Calculated properties

We ran r²SCAN on C48 Cs6 Hg1 (space group P6/mmm, #191) and found that its ratio of the second-largest to the largest principal plasma energy is 1 and its color coordinate difference a* − b* is -28.
When Hg2 Na1 Sr1 (space group Fm-3m, #225) is calculated with r²SCAN, the ratio of the second-largest to the largest principal plasma energy is 1.
When Hg4NbCl6 (space group P-31m) is calculated with r2SCAN+rVV10, the ratio of the second-largest to the largest principal plasma energy is 1.
When Ca1 N2 Ta1 (space group R-3m, #166) is calculated with r2SCAN+rVV10, the ratio of the second-largest to the largest principal plasma energy is 1.
When Li4Zn3Ga (space group P-4m2) is calculated with r²SCAN, the ratio of the second-largest to the largest principal plasma energy is 1.
When LiPtAs (space group F-43m) is calculated with r²SCAN, the ratio of the second-largest to the largest principal plasma energy is 1, the avg. imaginary dielectric constant from band-to-band transitions (800–2500 nm) is 18.0, the ⟨σ_abs⟩/V over the 700–1350 nm band for a small sphere in H₂O is 2.6 μm² per μm³ and the ⟨σ_abs⟩/V over the 400–700 nm band for a small sphere in H₂O is 43.1 μm² per μm³.
When Ge1 Pd1 Ti1 (space group Pnma, #62) is calculated with r²SCAN (remark: only rough, in a semimetal), the ratio of the second-largest to the largest principal plasma energy is 0.91.
We ran r²SCAN on Li2Sb (space group P-62m) and found that its ratio of the second-largest to the largest principal plasma energy is 0.09.
We ran r²SCAN on ScZrPt2 (space group Fm-3m) and found that its ratio of the second-largest to the largest principal plasma energy is 1.
We ran r2SCAN+rVV10 on Sb2 Sr1 Zn1 (space group Pnma, #62) (remark: only rough, in a semimetal) and found that its ratio of the second-largest to the largest principal plasma energy is 0.78.
We ran r²SCAN on Li2 Si1 Sr1 (space group Pmmn, #59) (remark: only rough, in a semimetal) and found that its ratio of the second-largest to the largest principal plasma energy is 0.76.
When Cu1 Li2 Sn1 (space group F-43m, #216) is calculated with r²SCAN, the ratio of the second-largest to the largest principal plasma energy is 1.